Compound; Space group; Case; Method; Remark; Result
tetragonal BTO; -; Pd substituting for Ba, chemical potentials referenced to the elemental phases; hybrid DFT (HSE06); "the perfect host is probably unstable at 0 K; a hybrid suits this metal reservoir poorly; not checked against measurements"; "midgap formation energy 6.54 eV; lowest-formation-energy charge state at midgap 0.00 e; formation energy E_f of the defect with charge +2 for a Fermi level at the top of the valence band 5.25 eV; formation energy E_f of the defect with charge +1 for a Fermi level at the top of the valence band 5.62 eV; formation energy E_f of the defect with charge 0 for a Fermi level at the top of the valence band 6.54 eV; formation energy E_f of the defect with charge -1 for a Fermi level at the top of the valence band 9.31 eV"
cubic dysprosia; -; Zn interstitial, chemical potentials referenced to the elemental phases; r²SCAN with HSE06 band edges; "a lower state may be missing; the guest's 4f shell is frozen; not checked against measurements"; midgap formation energy 1.53 eV
BiSbTe3; P2/m, No. 10; P substituting for Sb, ordered structure, atoms exchanged with the bulk elements; hybrid DFT (HSE06); "an unsure finite-size correction; not checked against measurements"; "midgap formation energy 0.92 eV; lowest-formation-energy charge state at midgap 0.00 e; formation energy E_f of the defect with charge 0 for a Fermi level at the top of the valence band 0.92 eV"
Pb2ZrTiO6 (PZT 50/50); R3m, No. 160; Be substituting for Ti, chemical potentials referenced to the elemental phases; rev-vdW-DF2 with HSE06 band edges; not checked against measurements; "midgap formation energy 3.66 eV; lowest-formation-energy charge state at midgap -2 e"
magnesium aluminum oxide spinel; -; W interstitial, chemical potentials referenced to the elemental phases; rev-vdW-DF2 with HSE06 band edges; "a lower state may be missing; an unsure finite-size correction; not checked against measurements"; "midgap formation energy 8.30 eV; lowest-formation-energy charge state at midgap 3 e"
HfZrO4; P-1; Co on Hf's site, an ordered alloy, with the pure elements as reservoirs; r²SCAN with HSE06 band edges; not checked against measurements; "midgap formation energy 8.55 eV; lowest-formation-energy charge state at midgap -2 e"
AlGaSb2; P-4m2, No. 115; C substituting for Sb, ordered structure, atoms exchanged with the bulk elements; r²SCAN+rVV10 with HSE06 band edges; not checked against measurements; "midgap formation energy 2.10 eV; lowest-formation-energy charge state at midgap -1 e"
Mg3CdTe4; P-43m; N on Te's site, an ordered alloy, with the pure elements as reservoirs; r²SCAN+rVV10 with HSE06 band edges; not checked against measurements; "midgap formation energy 1.96 eV; lowest-formation-energy charge state at midgap -1 e"
Si2CN4 (silicon carbodiimide nitride); Aea2, No. 41; Ta interstitial, chemical potentials referenced to the elemental phases; r²SCAN with HSE06 band edges + a polaron self-interaction correction; "a lower state may be missing; not checked against measurements"; "midgap formation energy 2.14 eV; lowest-formation-energy charge state at midgap 0.00 e"
zircon-type ZrSiO4; -; Er substituting for Si, chemical potentials referenced to the elemental phases; rev-vdW-DF2 with HSE06 band edges; "not converged with the cell's size; the guest's 4f shell is frozen; not checked against measurements"; "midgap formation energy 2.94 eV; lowest-formation-energy charge state at midgap -1 e"
ordered inverse spinel zinc orthostannate; P4122, No. 91; Ar interstitial, chemical potentials referenced to the elemental phases; hybrid DFT (HSE06); "a lower state may be missing; the guest may have taken a host atom's site; not checked against measurements"; "midgap formation energy 6.01 eV; lowest-formation-energy charge state at midgap 2 e; formation energy E_f of the defect with charge +2 for a Fermi level at the top of the valence band 2.70 eV"
B-niobium(V) oxide; -; Cd substituting for Nb, chemical potentials referenced to the elemental phases; r²SCAN with HSE06 band edges; not checked against measurements; "midgap formation energy 8.76 eV; lowest-formation-energy charge state at midgap -3 e"